InTl₂GaSe₄ (110) surface in P2/m, #10, 17.0-Å-thick slab by PBEsol -> nearest-neighbor distance averaged over all atoms 2.639 Å, film thickness (nucleus to nucleus) 16.92 Å, smallest interatomic separation 2.423 Å
ordered InSe₀.₅S₀.₅ in P3m1, #156, ultrathin sheet, number of layers: 2 by PET-OMat-S+D3(BJ) (machine-learned potential) -> cleaving energy 0.33 J/m2